DFT results

| crystal | system | method | remark | result |
|---|---|---|---|---|
| amorphous Si₃N₄ with surface densities of 4.3 NH₂ and 4.3 NH per nm² | reaction SiMe3(NHSiMe3) → hmds* + H* (by N-H scission, opening one of the surface's Si-N bonds; SiMe3(NHSiMe3) = hexamethyldisilazane), 1.16 nm² cell, gas at 10 Pa | transition-state theory on ωB97M-V//r²SCAN+rVV10 | r2SCAN+rVV10 missed its lab check on sticking probabilities; its edge-sharing tetrahedra may be unusually reactive; one patch of a glass that a learned potential made; the saddle covers only part of the step; the slab has a lower form; with estimated vibrations | log10 of the rate constant of the reaction from the adsorbed state in s⁻¹ (250 °C) -9.6 |
| W(110) (clean surface) | reaction Mo(NtBu)2(NMe2)2 → Mo(NtBu)2(NMe2)* + NMe2* (Mo(NtBu)2(NMe2)2 = bis(tert-butylimido)bis(dimethylamido)molybdenum) at a full inhibitor layer of (dimethylamino)trimethylsilane (bound by SiMe3(NMe2) → SiC5H14N* + ½ H2; 2.0 per nm²), 1.48 nm² cell, gas at 10 Pa | transition-state theory on rev-vdW-DF2//r²SCAN+rVV10 | not checked against measurements; an unconfirmed saddle; its electronic state is in doubt; the inhibitors move aside, over an unknown barrier; with estimated vibrations | log10 of the rate constant of the reaction from the adsorbed state in s⁻¹ (250 °C) -15.2 |
| bare Ru(0001) | reaction [C4H9S]* + Ta(NMe2)5 → NMe2* + [C4H9S]Ta(NMe2)4 (Ta(NMe2)5 = pentakis(dimethylamido)tantalum) at a full inhibitor layer of butanethiol (bound by BuSH → C4H9S* + ½ H2; 5.7 per nm²), 1.57 nm² cell, gas at 10 Pa | transition-state theory on optB88-vdW//r²SCAN+rVV10 | not checked against measurements; a surface atom is drawn up, over an unknown barrier; an inhibitor lifts off the surface, over an unknown barrier; from a constrained structure, not a true saddle; with estimated vibrations | log10 of the rate constant of the reaction from the adsorbed state in s⁻¹ (250 °C) -66.6 |
| amorphous SiO₂ film surface with an areal OH density of 4.1/nm² | reaction Ru(chd)(CO)3 → Ru(chd)(CO)2* + CO (Ru(chd)(CO)3 = tricarbonyl(1,3-cyclohexadiene)ruthenium) at a full inhibitor layer of bis(dimethylamino)dimethylsilane (bound by SiMe2(NMe2)2 + H* → SiC4H12N* + C2H7N; 2.1 per nm²), 1.45 nm² cell, gas at 10 Pa | transition-state theory on optB88-vdW//r²SCAN+rVV10 | not checked against measurements; one patch of a glass that a learned potential made; the slab has a lower form; with estimated vibrations | log10 of the rate constant of the reaction from the adsorbed state in s⁻¹ (250 °C) -7.7 |
| amorphous HfO2 with 6.7 OH per nm² | reaction AlMe3 → AlMe2* + Me* (AlMe3 = trimethylaluminium), 1.19 nm² cell, gas at 10 Pa | transition-state theory on optB88-vdW//r²SCAN+rVV10 | r2SCAN+rVV10 missed its lab check on sticking probabilities; one patch of a glass that a learned potential made; with estimated vibrations | log10 of the rate constant of the reaction from the adsorbed state in s⁻¹ (250 °C) 6.9 |
| amorphous Al₂O₃ film surface with an areal OH density of 7.2/nm² | reaction MoOF4 → MoOF3* + F* at a full inhibitor layer of aniline (bound by aniline + OH* → C6H6N* + H2O; 4.5 per nm²), 1.11 nm² cell, gas at 10 Pa | transition-state theory on HSE06-D3(BJ)//r²SCAN+rVV10 | not checked against measurements; from a constrained structure, not a true saddle; one patch of a glass that a learned potential made; the slab has a lower form; the top may be a constrained point on the way into the layer; with estimated vibrations | log10 of the rate constant of the reaction from the adsorbed state in s⁻¹ (400 °C) 3.1 |
| Mo(110) (clean surface) | reaction [C4H9S]* + Hf(NMe2)4 → NMe2* + [C4H9S]Hf(NMe2)3 (Hf(NMe2)4 = tetrakis(dimethylamido)hafnium) at a full inhibitor layer of butanethiol (bound by BuSH → C4H9S* + ½ H2; 5.9 per nm²), 1.54 nm² cell, gas at 10 Pa | transition-state theory on rev-vdW-DF2//r²SCAN+rVV10 | not checked against measurements; an inhibitor lifts off the surface, over an unknown barrier; from a constrained structure, not a true saddle; with estimated vibrations | log10 of the rate constant of the reaction from the adsorbed state in s⁻¹ (250 °C) -56.1 |
| bare Cu(111) | reaction HfCp(NMe2)3 → C11H22HfN3* + H* (by C-H scission; HfCp(NMe2)3 = (cyclopentadienyl)tris(dimethylamido)hafnium) at a full inhibitor layer of benzenethiol (bound by PhSH → C6H5S* + ½ H2; 5.4 per nm²), 1.48 nm² cell, gas at 10 Pa | transition-state theory on rev-vdW-DF2//r²SCAN+rVV10 | not checked against measurements; a surface atom is drawn up, over an unknown barrier; from a constrained structure, not a true saddle; its electronic state is in doubt; with estimated vibrations | log10 of the rate constant of the reaction from the adsorbed state in s⁻¹ (250 °C) -20.1 |
| clean (001) surface of C54-type TiSi₂ | reaction Hf(NMe2)4 → Hf(NMe2)3* + NMe2* (Hf(NMe2)4 = tetrakis(dimethylamido)hafnium) at a full inhibitor layer of butylphosphonic acid (bound by BuPO3H2 → PC4H10O3* + H*; 3.8 per nm²), 1.57 nm² cell, gas at 10 Pa | transition-state theory on optB88-vdW//r²SCAN+rVV10 | not checked against measurements; from a constrained structure, not a true saddle; the slab has a lower form; the top may be a constrained point on the way into the layer; with estimated vibrations | log10 of the rate constant of the reaction from the adsorbed state in s⁻¹ (250 °C) -12.6 |
| clean TiN(100) | reaction [C2H6N]* + RuCp2 → C5H5* + [C2H6N]Ru(C5H5) (RuCp2 = bis(cyclopentadienyl)ruthenium) at a full inhibitor layer of bis(dimethylamino)dimethylsilane (bound by SiMe2(NMe2)2 → SiC4H12N* + C2H6N*; 1.1 per nm²), 1.78 nm² cell, gas at 10 Pa | transition-state theory on rev-vdW-DF2//r²SCAN+rVV10 | not checked against measurements; a structure isn't fully relaxed; an upper limit; from a constrained structure, not a true saddle; its electronic state is in doubt; with estimated vibrations | log10 of the rate constant of the reaction from the adsorbed state in s⁻¹ (250 °C) -21.2 |